H added to a Ga vacancy near the interface of amorphous SiO₂ on amorphous InGaZnO₄, at a depth of 2.6 Å in amorphous InGaZnO₄ from interface 1 by TASK (remark: one site in one model; shallow levels aren't counted; includes a wider rearrangement of the stack) → stable charge state at the VBM of amorphous InGaZnO₄ 1 e, stable defect charge for the Fermi level at the bottom of the conduction band of amorphous InGaZnO₄ -2 e